Simulation summary

Compound	System	Method	Remark	Thermodynamic energy threshold E$_{thr}$ at 0 K [eV]
electron-impact ion-pair formation from gas-phase AlF$_{2}$I giving AlFI⁺ and F⁻	-	r2SCAN-D4//ωB97X-D3(BJ)	not checked against measurements	11.01
gas-phase dissociative ionization e⁻ + InMe3(py) → InMe3⁺ + pyridine + 2 e⁻	py: pyridine	B2GP-PLYP-D3(BJ)//ωB97X-D3(BJ)	not checked against measurements	8.74
reaction Pd(OH)(g) + e⁻ → Pd⁻(g) + OH(g)	-	B2GP-PLYP-D3(BJ)//ωB97X-D3(BJ)	not checked against measurements	1.75
gas-phase dissociative ionization e⁻ + SiCl(OMe) → Si(OMe)⁺ + Cl + 2 e⁻	-	B2GP-PLYP-D3(BJ)//ωB97X-D3(BJ)	not checked against measurements	10.74
gas-phase dissociative ionization e⁻ + Al(Me-amd) → Al + Me-amd⁺ (rearranged) + 2 e⁻	Me-amd: N,N'-dimethylacetamidinato	B2GP-PLYP-D3(BJ)//ωB97X-D3(BJ)	not checked against measurements	12.54
gas-phase dissociative electron attachment e⁻ + SnMeCl2 → SnCl2 + CH3⁻	-	CCSD(T)//ωB97X-D3(BJ)	not checked against measurements	0.86
the gas-phase dissociative ionization e⁻ + SnMe3Et → SnMe3⁺ + C2H5 + 2 e⁻	-	r2SCAN-D4//ωB97X-D3(BJ)	not checked against measurements	8.88
H⁻ production by DEA to gas-phase SiH(NiPr$_{2}$) with Si(NiPr$_{2}$) as the neutral fragment	-	PBE0-D3(BJ)//ωB97X-D3(BJ)	not checked against measurements	2.47
the gas-phase dissociative ionization e⁻ + SnCl(NMe2) → SnCl⁺ + NMe2 + 2 e⁻	-	B2GP-PLYP-D3(BJ)//ωB97X-D3(BJ)	not checked against measurements	9.99
gas-phase dissociative electron attachment e⁻ + Ge(O)Me → GeMe + O⁻	-	r2SCAN-D4//ωB97X-D3(BJ)	not checked against measurements	3.39
electron-impact ion-pair formation from gas-phase GaHI giving GaH⁺ and I⁻	-	r2SCAN-D4//ωB97X-D3(BJ)	not checked against measurements	7.33
the gas-phase dissociative ionization e⁻ + Ge(OH)(OtBu) → Ge(OtBu) + OH⁺ + 2 e⁻	-	PBE0-D3(BJ)//ωB97X-D3(BJ)	not checked against measurements	17.33